compound & case & functional & remark & result \\
\hline
neutral Zn atom interacting with a neutral Ba atom in vacuum & state: lowest found, energy reference: free atoms & scalar-relativistic ωB97M-V & not checked against measurements & interatomic potential at 2.2 Å 3.301 eV; interatomic potential at 2.4 Å 2.157 eV; interatomic potential at 2.6 Å 1.367 eV; interatomic potential at 2.8 Å 0.958 eV; interatomic potential at 3 Å 0.545 eV; interatomic potential at 3.25 Å 0.229 eV \\
(0001)-oriented β-Si$_{3}$N$_{4}$ with surface concentrations of 6.0 × 10¹⁴ NH$_{2}$/cm² and 6.0 × 10¹⁴ NH/cm² & Ti atom (bonded to 4 I, and to N of the surface) of intact adsorbed TiI4, surface concentration Γ = 0.67 nm⁻² & r2SCAN+rVV10 & a bond of the surface opens & smallest bond length d(Ti–I) 2.68 Å; distance from Ti to its farthest bonded I neighbor 2.76 Å; Ti–N bond length to the surface 1.92 Å; z coordinate relative to the highest non-hydrogen atom of the slab without adsorbate 2.0 Å \\
unmodified copper (100) & ordered monolayer of the sulfonic acid C18H38O3S (R-SO3H → RSO3* + ½ H2, R = octadecyl) & rev-vdW-DF2 & this kind of calculation missed its lab check & coverage Γ of lowest E per molecule (tested at 3.94, 4.51 and 5.26) 4.51 molecules/nm² \\
the gas-phase dissociative ionization e⁻ + CCl2BrI → CCl2I + Br⁺ + 2 e⁻ & - & B2GP-PLYP-D3(BJ)//ωB97X-D3(BJ) & this method's mean absolute error is over its lab check's limit & reaction threshold energy from thermochemistry at 0 K 13.86 eV \\